DFT-r2SCAN predicts that Ca3CoIn3Sn2 (P-62m) has a states at the Fermi level per eV per atom of its element (Ca 3d) of 0.14, a states at the Fermi level per eV per atom of its element (Co 3d) of 0.60, a states at the Fermi level per eV per atom of its element (In 5s) of 0.021, a states at the Fermi level per eV per atom of its element (In 5p) of 0.11, a states at the Fermi level per eV per atom of its element (Sn 5s) of 0.005 and a states at the Fermi level per eV per atom of its element (Sn 5p) of 0.30.
DFT-r2SCAN gives HfRu2RhB (No. 123) a states at the Fermi level per eV per atom of its element (Hf 5d) of 0.040, a states at the Fermi level per eV per atom of its element (Ru 4d) of 0.60, a states at the Fermi level per eV per atom of its element (Rh 4d) of 0.30 and a states at the Fermi level per eV per atom of its element (B 2p) of 0.013.
DFT-r2SCAN predicts that Y2Ni2In (No. 65) has a states at the Fermi level per eV per atom of its element (Y 4d) of 0.48, a states at the Fermi level per eV per atom of its element (Ni 3d) of 0.41, a states at the Fermi level per eV per atom of its element (In 5s) of 0.041 and a states at the Fermi level per eV per atom of its element (In 5p) of 0.44.
DFT-r2SCAN gives Sr2Pt3InSi4 (No. 115) a states at the Fermi level per eV per atom of its element (Sr 4d) of 0.32, a states at the Fermi level per eV per atom of its element (Pt 5d) of 0.23, a states at the Fermi level per eV per atom of its element (In 5s) of 0.020, a states at the Fermi level per eV per atom of its element (In 5p) of 0.15 and a states at the Fermi level per eV per atom of its element (Si 3p) of 0.37.